ZnAl4As4Se (R3m)
functional: r2SCAN
rms displacement at 298 K (Zn, c): 0.099 Å
rms displacement at 298 K (Zn, perpendicular to c): 0.116 Å
rms displacement at 298 K (Al, c): 0.092 Å
rms displacement at 298 K (Al, perpendicular to c): 0.090 Å
rms displacement at 298 K (As, c): 0.086 Å
rms displacement at 298 K (As, perpendicular to c): 0.084 Å